Calculated properties

Mn2PdCuSb2 (R3m) by r2SCAN meta-GGA => Fermi-level DOS including spin-orbit effects 0.19 per eV per atom
Ag2La5Pt (Pbam, #55) by r2SCAN meta-GGA => CIELAB lightness L* 82, CIE a* -3, CIELAB yellow-blue coordinate b* 11, C* value in CIELAB color space 12
Fe3O14P4Sr (P21/c, #14) by r²SCAN+U => E(VB) − E(VB−1) in the spin channel of the valence-band maximum 0.07 eV
Co3Ni4Pt4 (Immm, #71) by r2SCAN meta-GGA => average Bader charge of Co 0.51 e, average Bader charge of Ni 0.22 e, average Bader charge of Pt -0.60 e